Relaxed structures from a DFT study of a free-standing (101) film of 8 cation layers cut from polar orthorhombic (Pca21) Hf0.5Zr0.5O2; polar axis c, Hf and Zr in alternate planes, with 3 × (O added as a peroxide) on each face per 37 Å² cell

They can include metastable forms, forms that only their symmetry keeps from distorting, and reference structures, such as a clean host or a free molecule. Many lattices were held, and may come from another functional. Learned potentials proposed many of the starting structures, and made any amorphous part.

A film (8 Hf, 38 O and 8 Zr atoms), relaxed in r2SCAN+rVV10:
54
Lattice="5.0387 0 0 0 7.3042 0 0 0 30" pbc="T T F"
O 1.706 6.199 6.976
O 4.531 3.942 7.327
O 1.708 2.34 7.64
O 2.775 6.07 8.01
O 2.968 1.791 8.198
Zr 1.274 4.453 8.188
Hf 1.466 0.389 8.568
O 4.436 3.849 8.796
O 0.356 6.107 9.223
O 0.418 1.363 10.008
O 2.192 3.988 10.032
O 2.702 0.189 10.216
Zr 3.703 2.294 10.219
Hf 3.724 5.597 10.341
O 4.601 3.961 11.154
O 2.659 2.123 11.939
O 4.671 6.561 11.882
Zr 1.33 0.334 11.963
O 2.337 5.601 12.037
Hf 1.332 3.753 12.207
O 0.261 1.986 12.715
O 2.351 0.245 13.724
O 0.339 4.623 13.776
Zr 3.691 5.738 13.766
O 2.679 3.7 13.916
Hf 3.71 1.847 14.056
O 4.776 0.072 14.516
O 4.764 2.636 15.597
O 2.701 5.709 15.562
Zr 1.339 3.86 15.654
O 2.391 1.77 15.768
Hf 1.337 7.27 15.814
O 0.306 5.503 16.432
O 2.514 3.787 17.281
O 0.26 0.683 17.373
Zr 3.708 1.972 17.544
O 2.703 7.255 17.637
Hf 3.7 5.387 17.717
O 4.833 3.612 18.173
Zr 1.247 0.024 19.206
O 2.453 2.056 19.252
O 2.241 5.312 19.315
O 4.705 6.017 19.471
Hf 1.125 3.589 19.705
O 4.974 1.525 19.816
O 4.202 3.743 20.71
O 2.283 0.093 20.941
Hf 3.516 1.739 21.175
Zr 3.484 5.688 21.274
O 1.678 2.889 21.617
O 1.658 4.364 21.608
O 4.581 0.073 22.022
O 4.152 3.546 22.181
O 3.77 6.641 23.024

A film (8 Hf, 38 O and 8 Zr atoms), relaxed in r2SCAN+rVV10:
54
Lattice="5.0387 0 0 0 7.3042 0 0 0 30" pbc="T T F"
O 1.39 5.617 7.006
O 2.007 1.529 7.107
O 4.463 1.4 7.976
O 4.595 2.846 8.021
O 2.447 5.797 8.029
O 2.071 2.258 8.389
Hf 1.232 0.26 8.479
Zr 1.047 4.231 8.558
O 5.035 5.985 9.036
Zr 3.728 2.131 9.91
O 2.678 0.11 10.078
O 2.437 4.011 10.085
O 0.414 1.147 10.255
Hf 3.696 5.637 10.47
O 4.962 3.878 10.565
O 2.791 2.087 11.83
O 4.756 6.437 11.949
Zr 1.378 0.342 11.964
Hf 1.414 3.675 12.136
O 2.365 5.586 12.122
O 0.37 2.007 12.762
O 2.434 0.263 13.738
O 0.309 4.496 13.672
Zr 3.767 5.731 13.84
O 2.697 3.668 13.891
Hf 3.758 1.858 14.019
O 4.847 0.08 14.481
O 4.777 2.611 15.61
Zr 1.351 3.828 15.604
O 2.681 5.691 15.568
O 2.41 1.774 15.759
Hf 1.369 7.28 15.804
O 0.248 5.469 16.299
O 2.498 3.786 17.267
O 0.247 0.634 17.352
Zr 3.72 1.97 17.531
O 2.701 7.253 17.622
Hf 3.704 5.38 17.682
O 4.831 3.623 18.15
Zr 1.251 0.026 19.193
O 2.449 2.056 19.231
O 2.251 5.32 19.291
O 4.717 6.008 19.442
Hf 1.134 3.603 19.671
O 4.963 1.527 19.772
O 4.208 3.744 20.68
O 2.289 0.095 20.927
Hf 3.518 1.745 21.148
Zr 3.499 5.69 21.247
O 1.678 2.898 21.586
O 1.66 4.373 21.578
O 4.595 0.082 21.985
O 4.154 3.556 22.153
O 3.799 6.644 22.994

A film (8 Hf, 38 O and 8 Zr atoms), relaxed in r2SCAN+rVV10:
54
Lattice="5.0387 0 0 0 7.3042 0 0 0 29.9" pbc="T T F"
O 1.716 6.193 7.014
O 4.545 3.937 7.365
O 1.72 2.334 7.679
O 2.787 6.064 8.046
O 2.981 1.785 8.235
Zr 1.287 4.447 8.227
Hf 1.479 0.382 8.606
O 4.448 3.843 8.834
O 0.37 6.1 9.264
O 0.432 1.357 10.047
O 2.206 3.983 10.072
O 2.716 0.181 10.253
Zr 3.716 2.287 10.255
Hf 3.738 5.59 10.383
O 4.615 3.952 11.192
O 4.685 6.555 11.924
Zr 1.345 0.327 12.002
O 2.673 2.117 11.976
O 2.351 5.594 12.079
Hf 1.346 3.746 12.245
O 0.275 1.977 12.755
O 2.362 0.241 13.764
O 0.35 4.613 13.813
Zr 3.702 5.733 13.812
O 2.693 3.692 13.955
Hf 3.724 1.838 14.094
O 4.785 0.066 14.566
O 4.774 2.624 15.637
O 2.708 5.706 15.601
Zr 1.352 3.847 15.684
O 2.394 1.768 15.809
Hf 1.342 7.265 15.873
O 0.312 5.485 16.458
O 2.518 3.798 17.323
O 0.261 0.664 17.438
Zr 3.699 1.96 17.582
Hf 3.722 5.39 17.739
O 2.705 7.242 17.674
O 4.836 3.586 18.221
O 2.429 2.033 19.244
Zr 1.273 0.055 19.287
O 2.271 5.321 19.359
O 4.735 6.001 19.494
Hf 1.159 3.574 19.719
O 4.986 1.473 19.936
O 4.246 3.711 20.719
O 2.372 0.099 21.031
Zr 3.489 5.632 21.22
Hf 3.565 1.771 21.341
O 1.678 4.386 21.617
O 1.719 2.917 21.652
O 4.171 3.736 22.202
O 4.531 6.836 22.375
O 4.458 0.875 22.886

A film (8 Hf, 38 O and 8 Zr atoms), relaxed in r2SCAN+rVV10:
54
Lattice="5.0387 0 0 0 7.3042 0 0 0 29.8" pbc="T T F"
O 2.931 4.97 7.015
O 0.333 6.029 7.42
O 4.779 1.516 7.487
O 4.781 2.905 7.933
O 2.271 2.171 8.13
Zr 1.438 4.146 8.06
O 2.81 5.966 8.1
Hf 1.309 0.419 8.339
O 0.324 5.826 8.89
Zr 3.679 2.197 9.739
O 2.679 0.188 9.949
O 2.329 4.015 9.877
O 0.354 1.119 9.979
Hf 3.627 5.613 10.187
O 4.77 3.889 10.569
O 2.722 2.132 11.622
O 4.753 6.448 11.647
Zr 1.339 0.364 11.775
Hf 1.339 3.717 11.92
O 2.365 5.601 11.856
O 0.328 2.02 12.538
O 2.431 0.269 13.507
O 0.326 4.56 13.496
Zr 3.741 5.745 13.569
O 2.693 3.696 13.673
Hf 3.735 1.881 13.809
O 4.856 0.079 14.228
O 2.708 5.715 15.335
O 4.78 2.628 15.381
Zr 1.355 3.853 15.394
O 2.408 1.783 15.536
Hf 1.364 7.284 15.581
O 0.29 5.497 16.136
O 2.516 3.8 17.04
O 0.256 0.662 17.131
Zr 3.722 1.985 17.311
O 2.708 7.266 17.403
Hf 3.712 5.396 17.469
O 4.839 3.63 17.935
Zr 1.255 0.037 18.97
O 2.454 2.07 19.012
O 2.256 5.327 19.074
O 4.722 6.021 19.23
Hf 1.136 3.612 19.461
O 4.97 1.536 19.562
O 4.211 3.754 20.47
O 2.292 0.106 20.705
Hf 3.522 1.754 20.934
Zr 3.498 5.7 21.035
O 1.684 2.907 21.373
O 1.665 4.383 21.367
O 4.591 0.09 21.781
O 4.158 3.561 21.941
O 3.786 6.653 22.785

A film (8 Hf, 38 O and 8 Zr atoms), relaxed in r2SCAN+rVV10:
54
Lattice="5.0387 0 0 0 7.3042 0 0 0 30.7" pbc="T T F"
O 1.231 6.25 7.012
O 2.154 2.857 7.217
O 2.459 6.285 7.856
O 4.641 1.736 8.024
Zr 1.395 4.44 8.275
O 4.697 3.145 8.414
O 2.115 2.23 8.553
Hf 1.072 0.361 8.717
O 0.118 5.911 9.261
O 2.568 4.391 9.88
Zr 3.667 2.367 10.11
O 2.568 0.17 10.29
O 0.165 1.063 10.463
Hf 3.798 5.779 10.717
O 4.773 3.914 11.147
O 2.407 2.383 11.736
Zr 1.38 0.478 12.147
O 4.862 6.421 12.334
O 2.391 5.556 12.371
Hf 1.195 3.82 12.552
O 0.266 1.983 13.115
O 2.645 0.471 13.739
Zr 3.669 5.827 14.093
O 0.16 4.448 14.229
O 2.616 3.584 14.272
Hf 3.852 1.918 14.527
O 4.816 0.036 15.013
O 2.421 5.813 15.678
Zr 1.378 3.88 16.009
O 2.442 1.655 16.224
O 4.899 2.495 16.19
Hf 1.215 7.28 16.42
O 0.249 5.404 16.953
O 2.668 3.858 17.57
Zr 3.664 1.928 17.98
O 0.173 0.536 18.083
O 2.666 7.081 18.137
Hf 3.825 5.319 18.371
O 4.827 3.465 18.847
O 2.419 1.972 19.63
Zr 1.338 7.265 19.83
O 2.322 5.16 19.931
O 4.806 5.885 20.146
Hf 1.159 3.412 20.345
O 0.094 1.358 20.67
O 4.266 3.571 21.362
O 2.461 0.019 21.547
Zr 3.524 5.515 21.811
Hf 3.708 1.598 22.048
O 1.835 2.759 22.245
O 1.769 4.229 22.222
O 4.243 3.649 22.845
O 4.529 6.793 22.977
O 4.444 0.752 23.688

A film (8 Hf, 38 O and 8 Zr atoms), relaxed in r2SCAN+rVV10:
54
Lattice="5.0387 0 0 0 7.3042 0 0 0 30.3" pbc="T T F"
O 1.161 5.907 6.995
O 4.435 1.419 7.831
O 2.345 5.909 7.891
O 4.455 2.878 7.992
O 1.839 2.073 8.546
Zr 1.248 4.135 8.507
Hf 0.98 0.148 8.575
O 0.055 5.61 9.193
Zr 3.488 2.091 9.8
O 2.704 4.189 9.93
O 2.348 0.059 10.174
O 4.908 0.594 10.271
O 0.247 3.268 10.467
Hf 3.767 5.953 10.643
O 4.831 4.269 11.433
O 2.665 2.076 11.766
Zr 1.358 0.366 12.15
O 2.385 5.563 12.253
O 4.702 6.567 12.338
Hf 1.489 3.666 12.427
O 0.361 1.977 12.99
O 2.43 0.242 13.912
O 0.435 4.533 14.045
Zr 3.784 5.652 14.022
O 2.795 3.572 14.088
Hf 3.844 1.751 14.346
O 4.831 7.301 14.862
O 2.757 5.623 15.784
O 4.85 2.557 15.892
Zr 1.431 3.782 15.886
O 2.476 1.693 16.029
Hf 1.424 7.195 16.085
O 0.394 5.404 16.708
O 2.611 3.712 17.519
O 0.352 0.598 17.656
Zr 3.791 1.89 17.815
O 2.792 7.159 17.897
Hf 3.796 5.296 17.995
O 4.909 3.519 18.47
O 2.544 1.971 19.521
Zr 1.336 7.234 19.477
O 2.329 5.214 19.588
O 4.794 5.926 19.751
Hf 1.21 3.495 19.99
O 0.034 1.43 20.108
O 4.291 3.65 20.996
O 2.376 0.002 21.21
Hf 3.609 1.646 21.456
Zr 3.571 5.596 21.554
O 1.771 2.796 21.899
O 1.749 4.271 21.89
O 4.665 7.283 22.311
O 4.243 3.45 22.467
O 3.844 6.548 23.305
